Simulation summary

VZn2Al8 in C2/m | r²SCAN | nearest neighbours (Zn–Zn) 2.68 Å | nearest neighbours (Zn–Al) 2.72 Å | nearest neighbours (Al–Al) 2.73 Å | nearest neighbours (V–Al) 2.76 Å
Pd4Sb in Cmmm | r²SCAN | nearest neighbours (Pd–Sb) 2.62 Å
Fe14CoRu in Cmmm | r²SCAN | nearest neighbours (Fe–Fe) 2.47 Å | nearest neighbours (Fe–Co) 2.48 Å | nearest neighbours (Fe–Ru) 2.49 Å
Pt5Ge2 in C2/c | r²SCAN | nearest neighbours (Pt–Ge) 2.46 Å
CrRh4IrGa2 in P4/mmm | r²SCAN | nearest neighbours (Cr–Rh) 2.62 Å | nearest neighbours (Rh–Ga) 2.62 Å | nearest neighbours (Rh–Ir) 2.69 Å
RbK2MnS4 in I-42m | r²SCAN+rVV10 | nearest neighbours (Mn–S) 2.11 Å | nearest neighbours (K–S) 3.03 Å | nearest neighbours (Rb–S) 3.40 Å
LaMg4Ag2 in Cmmm | r²SCAN | nearest neighbours (Ag–Ag) 2.74 Å | nearest neighbours (Mg–Ag) 2.79 Å | nearest neighbours (La–Ag) 3.40 Å
Ca2TiTaO6 in C2/m | r²SCAN+U | nearest neighbours (Ta–O) 1.98 Å | nearest neighbours (Ti–O) 2.00 Å | nearest neighbours (Ca–O) 2.34 Å